First-principles data

Crystal  Symmetry  System  Theory  Remark  Result
W2CoB2  No. 71  (112) face  RPBE  -  ΔE_N (RPBE) -1.01 eV
La4Ir2Te  No. 166  (0001) face  RPBE  -  ΔE_N (RPBE) -0.33 eV
LuCoGa  No. 62  (101) face  RPBE  -  ΔE_N (RPBE) -0.92 eV
Tm4S3  No. 166  (01-18) face  RPBE  -  ΔE_N (RPBE) -2.74 eV
HoRh4Si2  No. 62  (410) face  RPBE  -  ΔE_N (RPBE) -0.04 eV
Mn11Sn8  No. 62  (100) face  RPBE  -  ΔE_N (RPBE) -1.36 eV
Mn5Co6Al  Cmmm  (100) surface, slab: large  RPBE  -  ΔE_N (RPBE) -1.00 eV; ΔE_O (RPBE) -0.91 eV; RPBE adsorption energy difference E_ads(N) − E_ads(O) -0.085 eV
Mn6Ga29  P-1  (01-1) surface  RPBE  -  ΔE_N (RPBE) -0.40 eV
WPt  No. 123  (101) face  RPBE  -  ΔE_N (RPBE) -0.99 eV
Er3Sb2Se  No. 71  -  RPBE  -  ΔE_N (RPBE) 0.41 eV
Lu2Cu2Ga3  No. 65  (010) face  RPBE  -  ΔE_N (RPBE) -0.55 eV
UCoSn  No. 189  (11-21) face  RPBE  -  ΔE_N (RPBE) -1.93 eV
Ca2Al3Si  No. 166  -  RPBE  −1.05 eV on another face  ΔE_N (RPBE) -0.82 eV
Ca3Pt2Cu  No. 62  (101) face  RPBE  -  ΔE_N (RPBE) 0.55 eV
CaAg6Ga2  P4/mmm  (112) surface  RPBE  -  ΔE_N (RPBE) 0.27 eV
Ni3Si (trinickel silicide)  No. 221  (111) face  RPBE  -  ΔE_N (RPBE) 0.51 eV